Computed values

## NiAu2 (space group I4/mmm, no. 139)
N12 results
near-Fermi-level density of states (DOS, window half-width ≈ 0.4 eV): 1.150 states/eV per atom

## TiNbC (space group R3m, no. 160), phosphorus atom occupying a carbon lattice site (site 2 of 2), 1 in 8
DFT-PBEsol results
substitution energy: 0.88 eV